First-principles data

| Formula | Space group | System | experiment | Theory | Remark | Result |
|---|---|---|---|---|---|---|
| monoclinic SnZnNa2SSe3 | Cm | - | - | DFT-PBEsol | doubtful: the gap is so narrow that the bands may be inverted | mean electron mass 0.16 electron masses |
| orthorhombic AlCo8NbTi2 | Fmmm | - | - | DFT-PBEsol | - | density 8.242 g/cm³; mean distance to the nearest neighbour 2.466 Å; lattice constant a 6.884 Å; lattice constant b 7.276 Å; lattice constant c 22.11 Å; mean distance from Ti to its 12 nearest neighbours 2.529 Å |
| triclinic Zr7As4 | P-1 | P substitutional on As (site 4 of 4), 1 of 16 replaced | - | hybrid DFT (HSE06) | - | density of states within about 0.4 eV of the Fermi level 0.495 states/eV per atom |
| cubic NbTi | Pm-3m | - | - | DFT (LDA) | doubtful: it includes the strain energy of another functional's geometry | energy of formation 0.08 eV per atom |
| Ta3NbAu2 | Fmm2 | - | - | MACE-MPA-0 (machine-learned potential) | doubtful: it relaxed to a cell whose proportions differ from the given one's by over 8% | shear modulus (Hill average) 33.17 GPa; Young's modulus (Hill average) 93.84 GPa; highest zone-centre vibration of the computed cell 196.5 cm⁻¹; energy of mixing from Nb2Au and Ta2Au in the I4/mcm structure -11.08 meV/atom; Poisson's ratio (Hill average) 0.414; longitudinal speed of sound in a polycrystal 3.827 km/s |
| cubic Mo3MnV4 | Im-3m | - | - | DFT (r2SCAN) | - | density 8.271 g/cm³; mean distance to the nearest neighbour 2.612 Å; lattice constant a 6.032 Å; mean distance from Mo to its 8 nearest neighbours 2.612 Å; mean distance from Mn to its 8 nearest neighbours 2.612 Å |
| (11-20) trigonal Ga2MnMo3C2 surface | P3m1 | 7.5 Å thick film | - | DFT-PBEsol | - | calculated band gap 0.00 eV |
| (100) tetragonal NiHfSi2 surface | P4/nmm | 7.3 Å thick film | - | PBEsol+DMFT | - | largest lasting moment of a d shell in the paramagnet 0.080 μB; largest instantaneous moment of a d shell 1.000 μB; mass enhancement of the quasiparticles 1.095 |
| (100) orthorhombic HfSi2C3 surface | Imm2 | 8.0 Å thick film | - | r2SCAN+D3(BJ) | - | ionization potential 4.45 eV |
| (100) monoclinic InAg2Au6 surface | C2/m | 8.7 Å thick film | - | HISS | - | density of states within about 0.2 eV of the Fermi level 0.236 states/eV per atom |
| KI | Fm-3m | - | a = 7.07 Å, density 3.13 g/cm³ (cubic, specific gravity) | DFT (r2SCAN) | - | lattice constant a 7.092 Å; density 3.091 g/cm³; mean distance to the nearest neighbour 3.546 Å; mean distance from I to its 6 nearest neighbours 3.546 Å |
| ScIn | P4/mmm | Zr substituting for Sc, 1 in 16 | - | PET-OMAD-S (machine-learned potential) | - | substitution energy 0.31 eV |
| MgO | - | Ga substitutional on Mg, 1 of 16 replaced | - | optB86b-vdW+SOC | doubtful: the moment doesn't fit the electron count, so bands are partly filled on this k-mesh | net spin moment of the cell 0.594 μB; largest spin moment on one atom 0.236 μB; largest orbital moment on one atom, in size 0.000 μB |
| (001) cubic BiAuAs surface | P2_13 | 13.1 Å thick film | - | DFT (r2SCAN) | - | work function 4.37 eV |
| Sr2Ba3CdPb2Te8 | C2/m | - | - | SevenNet-l3i5 (machine-learned potential) | - | energy of formation -1.24 eV per atom |
| LiRuBi2O6 | R3 | neutral Bi vacancy (site 1 of 2), 30-atom cell, from the pure elements | - | DFT (r2SCAN) | not the ground state | defect formation energy 4.76 eV |
| monoclinic VMgSiO5 | Cc | neutral vacant vanadium site, periodic cell with 32 atoms | - | hybrid DFT (HSE06) | - | calculated widest gap near the Fermi level 2.115 eV; calculated gap between filled and empty levels 2.115 eV; net spin moment of the cell 1 μB; largest spin moment on one atom 0.617 μB |
| orthorhombic Zn5Pd4Sr2 | Fmmm | neutral vacant Zn site (site 2 of 3), periodic cell with 33 atoms | - | DFT (r2SCAN) | - | mean outward shift of the defect site's first shell of neighbours -0.005 Å; largest shift of a host atom 0.081 Å |
| monoclinic V2CdCaO7 | C2 | - | - | DFT (r2SCAN) | doubtful: two programs disagree under PBEsol | hole mass (harmonic mean over directions) 3.287 m_e |
| argutite (GeO2) | - | Mo substitutional on Ge, 1 of 16 replaced | undoped GeO2 (rutile, P42/mnm): band gap 4.6 eV | SCAN+rVV10 | - | calculated widest gap near the Fermi level 0.868 eV; calculated gap between filled and empty levels 0.449 eV |
| BaMgS2 | Pnma | - | - | EV93 | - | calculated band gap 3.00 eV |
| tetragonal ZnCuTi6 | P4/mmm | neutral interstitial N atom, periodic cell with 32 atoms | - | BEEF-vdW | - | density of states within about 0.4 eV of the Fermi level 1.277 states/eV per atom |
| SrCo2GeP | I4mm | (100) surface, 7.5 Å film | - | r2SCAN+rVV10 | - | work function 4.02 eV |
| (11-20) rhombohedral BiKSe2 surface | R3m | 6.3 Å thick film | - | HLE16 | - | ionization potential 5.37 eV |